Q: What does r2SCAN on r2SCAN+rVV10 geometries give for the reaction Si-O + NH3 → Si-NH2 + H-O of one molecule with one Si-O bond in vitreous HfSiO4 (single representative site, bond length 1.59 Å, bond angle 157° at the leaving O, nearest neighbors 4 O for the attacked Si and 1 Si and 1 Hf for the leaving O) (remark: barely checked against measurements; a learned potential made the glass; probably about 0.2 eV too low, to judge by coupled cluster on molecules; the search is unsure in glasses with a metal; the attacked bond doesn't fully break; a higher saddle may lie on the way)?
A: The barrier height ΔE‡ relative to the infinitely separated molecule and glass is 1.82 eV.

Q: What does DFT-r2SCAN give for Y on Al's site next to a vacancy of O in α-Al2O3 (space group R-3c) (net spin 1 μB at charge +1 and 0 μB at charge 0) (remark: this method missed its lab check)?
A: The (0/+) level relative to the valence band maximum is 3.60 eV and the (0/+) level's depth below the conduction band minimum is 3.55 eV.